Simulation summary

MgCd₃SeS₃ (space group Amm2) was studied in BEEF-vdW, where its ΔHf equals -0.9 eV atom⁻¹.

Within HSE06, Ga2AlB2P5 (space group Cm) is found to have a ΔHf of -0.4 eV atom⁻¹.

CuPtO₃ (space group R3̄) was studied in vdW-DF2 (remark: doubtful: it includes the strain energy of another functional's geometry), where its ΔHf equals -0.6 eV atom⁻¹.

Y₂Co₂In (space group Immm) was studied in PET-OMat-S (machine-learned potential), where its ΔHf equals -0.3 eV atom⁻¹.

PbHg₃Se₂Te₂ (space group Cm) was studied in r²SCAN, where its ΔHf equals -0.3 eV atom⁻¹.

Sr₃La₄O₉ (space group R3) was studied in r²SCAN, where its ΔHf equals -3.3 eV atom⁻¹.

BeMg₄SSe₄ (space group R3m) was studied in HSE06, where its ΔHf equals -1.3 eV atom⁻¹.

BaAuZn₂Ga (space group Imm2) was studied in vdW-DF3-opt1 (remark: doubtful: it includes the strain energy of another functional's geometry), where its ΔHf equals -0.4 eV atom⁻¹.

Within SCAN+rVV10, Sn₂PtTe₆ (space group P3̄m1) is found to have a ΔHf of -0.2 eV atom⁻¹.

HfSn₄S₃Se₇ (space group P3m1) was studied in r²SCAN (remark: doubtful: it includes the strain energy of another functional's geometry), where its ΔHf equals -0.7 eV atom⁻¹.

Within r²SCAN, AgInTe₂O₈ (space group C2/m) is found to have a ΔHf of -0.9 eV atom⁻¹.

Within PET-OMat-S (machine-learned potential), Ta₂NbSi (space group Ama2) is found to have a ΔHf of -0.3 eV atom⁻¹.

SrSnSSe (space group Pmm2) was studied in PET-MAD-S 1.6 (machine-learned potential), where its ΔHf equals -1.4 eV atom⁻¹.

As₃BN₄ (space group P4̄3m) was studied in HSE06, where its ΔHf equals 1.0 eV atom⁻¹.

Cd3Hg2S3Se2 (space group R3m) was studied in PET-OMat-S (machine-learned potential), where its ΔHf equals -0.4 eV atom⁻¹.

LaTeF (space group P6₃/mmc) was studied in PET-MAD-S 1.6 (machine-learned potential), where its ΔHf equals -3.1 eV atom⁻¹.

Within WC, MgSnAsP (space group I2₁2₁2₁) (remark: doubtful: it includes the strain energy of another functional's geometry) is found to have a ΔHf of -0.3 eV atom⁻¹.

Within r²SCAN, Pt₅In (space group P6̄2m) is found to have a ΔHf of -0.2 eV atom⁻¹.

CsK₂InCl₆ (space group R3̄) was studied in BLYP, where its ΔHf equals -1.7 eV atom⁻¹.

Within SCAN, NbPd (space group P4/nmm) (remark: doubtful: it includes the strain energy of another functional's geometry) is found to have a ΔHf of -0.3 eV atom⁻¹.

Within r2SCAN+D3(BJ), BaGeAs₂O₈ (space group C2/m) is found to have a ΔHf of -1.9 eV atom⁻¹.

Sr₂Cu₂ZnO₂S₂ (space group I4/mmm) was studied in r²SCAN, where its ΔHf equals -1.7 eV atom⁻¹.

Li₂CaZnSb₂ (space group P4̄m2) was studied in r²SCAN, where its ΔHf equals -0.6 eV atom⁻¹.

Within r²SCAN, CsGeH₃ (space group R3m) is found to have a ΔHf of -0.2 eV atom⁻¹.

LaNi₂Ga (space group P6₃/mmc) was studied in r2SCAN+rVV10, where its ΔHf equals -0.5 eV atom⁻¹.

ZrTaNb₄N₆ (space group P6̄m2) was studied in GAM, where its ΔHf equals -0.5 eV atom⁻¹.

TiNbMoIr (space group F-43m) was studied in SevenNet-l3i5 (machine-learned potential), where its ΔHf equals -0.5 eV atom⁻¹.

KLi₂F₃ (space group Immm) was studied in RPA@r2SCAN, where its ΔHf equals -3.1 eV atom⁻¹.

TaCu₃ (space group Fm3̄m) was studied in r2SCAN+rVV10, where its ΔHf equals 0.1 eV atom⁻¹.

LaScIn₂N₄ (space group Cmmm) was studied in PBEsol, where its ΔHf equals -0.7 eV atom⁻¹.

Within r²SCAN, WC-type HfS is found to have a ΔHf of -1.7 eV atom⁻¹.

Mg2PdO4 (space group Cmmm) was studied in SevenNet-l3i5 (machine-learned potential), where its ΔHf equals -1.7 eV atom⁻¹.